DFT results

- MnVSb2 [P-3m1]: DFT (LDA) net magnetic moment 1.0 μB per atom
- intermetallic VNi3 [I4/mmm], in the unit cell of VPd3: DFT (PBEsol) net magnetic moment 0.0 μB per atom
- Mn2HgSn [Pmmm], +3% biaxial strain in the (100) plane: DFT (PBE) net magnetic moment 0.0 μB per atom
- SrFe2PbO6 [P4/mmm]: DFT (r2SCAN) net magnetic moment 0.8 μB per atom
- intermetallic RuCoNi [P3m1], +2% biaxial strain parallel to (0001): WC net magnetic moment 0.6 μB per atom
- Fe3GaC (iron gallium carbide) [Pm-3m], FM ordering: DFT (r2SCAN) net magnetic moment 1.1 μB per atom
- Mn5O12Sb [C2/m]: PBE+D3(BJ) net magnetic moment 0.8 μB per atom
- Sr2MnFeO6 (strontium manganese iron oxide) [P4/mmm], +1.5% equibiaxial strain in (001), other strain components zero: DFT (PBE) net magnetic moment 0.7 μB per atom
- intermetallic CoPdPt [P3m1]: PW91 net magnetic moment 0.9 μB per atom
- 1T-Li2MnO2: HSE03 net magnetic moment 1.0 μB per atom
- As2Ba2Mn2O [P6_3/mmc]: HSEsol (remark: not the ground state) net magnetic moment 1.4 μB per atom
- LiPbTiH6 (lithium lead titanium hydride) [F-43m]: DFT (PBE) net magnetic moment 0.1 μB per atom
- Ni2PtPd [Pmmm]: DFT (PBE) net magnetic moment 0.5 μB per atom
- Fe5CoPtNi [P4/mmm], +1.6% uniaxial strain along [010], other dimensions held: DFT (PBEsol) net magnetic moment 1.9 μB per atom
- Pb2ZrCrO6 (lead zirconium chromium oxide) [Pmm2]: DFT (r2SCAN) net magnetic moment 0.0 μB per atom
- TiMo2ReS8 (titanium molybdenum rhenium sulfide) [P-6m2]: rev-vdW-DF2 net magnetic moment 0.0 μB per atom